Calculated properties

Crystal	System	Method	Remark	Reaction energy without zero-point or thermal corrections [eV]	Reaction free energy ΔG(T = 200 °C, p$_i$ = 1 bar for each gas) [eV]	Reaction free energy ΔG(T = 300 °C, p$_i$ = 1 bar for each gas) [eV]	Reaction free energy ΔG(T = 400 °C, p$_i$ = 1 bar for each gas) [eV]
the reaction Ni(Me-amd)2(g) + 2/3 Si3H8(g) → NiSi2(s) + 2 HMe-amd(g) + 5/3 H2(g)	HMe-amd: N,N'-dimethylacetamidine, Me-amd: N,N'-dimethylacetamidinate	optB88-vdW//rev-vdW-DF2	this method missed its lab check, putting depositions too far uphill	-2.48	-3.37	-3.57	-3.78
net deposition reaction CoH(PF$_3$)$_4$ (g) + 1⁄3 Si$_3$H$_8$ (g) -> CoSi (s) + 4 PF$_3$ (g) + 11⁄6 H$_2$ (g)	-	r2SCAN+rVV10//rev-vdW-DF2	this method missed its lab check, putting depositions too far uphill	1.59	-1.80	-2.43	-3.05
reaction Rh(EtCp)(CO)2(g) + 7 O2(g) → Rh(s) + 7 CO2(g) + 2 CO(g) + 9/2 H2(g)	-	optB88-vdW//rev-vdW-DF2	this method missed its lab check, putting depositions too far uphill	-26.07	-29.88	-30.52	-31.18
reaction 3 Ir(EtCp)(cod)(g) + 5 SiH4(g) → Ir3Si5(s) + 3 cyclo[C(CHCH3)CHCHCHCH](g) + 3 CHCCCH(g) + 6 C2H2(g) + 41/2 H2(g)	cod: 1,5-cyclooctadiene	r2SCAN+rVV10//rev-vdW-DF2	this method missed its lab check, putting depositions too far uphill	28.69	7.92	4.33	0.67
the reaction 2 MoOF4(g) + 3/2 N2H4(g) → Mo(s) + MoO2F2(g) + 3/2 N2(g) + 6 HF(g)	-	rev-vdW-DF2	this method missed its lab check, putting depositions too far uphill	1.76	-1.91	-2.59	-3.29
reaction Co(iPr-dad)2(g) + Si2H6(g) → CoSi2(s) + 8/3 CH3CCH(g) + 2 CH3CN(g) + C2H4(g) + 2 HCN(g) + 23/3 H2(g)	iPr-dad: 1,4-diisopropyl-1,4-diazabutadiene	RPBE//rev-vdW-DF2	this method missed its lab check, putting depositions too far uphill	8.06	-3.01	-4.95	-6.89
reaction Ru(cod)(CO)3(g) + 4 N2H4(g) → Ru(s) + 8 HCN(g) + 3 CO(g) + 10 H2(g)	cod: 1,5-cyclooctadiene	rev-vdW-DF2	this method missed its lab check, putting depositions too far uphill	12.48	-1.34	-3.62	-5.91
reaction MoOCl4(g) + 7/2 SiH2I2(g) → MoSi2(s) + 5/6 SiCl4(g) + 2/3 SiClI3(g) + H2O(g) + 5 HI(g)	-	optB88-vdW//rev-vdW-DF2	this method missed its lab check, putting depositions too far uphill	-0.04	-1.61	-1.92	-2.23